compound; space group; theory; phosphorus electric field gradient (V_zz) [×10²¹ V/m²]; (V_xx − V_yy)/V_zz at the P site
potassium palladium phosphide K2PdP2; Cmcm, orthorhombic; r2SCAN+rVV10; 4.15; 0.27